r²SCAN+rVV10 predicts that one Kr atom in vitreous La2Si2O7 (at one cell's lowest site, centred 2.25 Å from the nearest atom of the undisturbed glass, closest contact Kr to O 2.88 Å, at rest) (remark: a learned potential made the glass; bonds of the glass change) has a highest harmonic frequency of the guest (host atoms fixed) of 130 cm⁻¹, an ω_harm of the guest (2nd highest mode, fixed host) of 110 cm⁻¹ and an ω_harm of the guest (3rd highest mode, fixed host) of 50 cm⁻¹.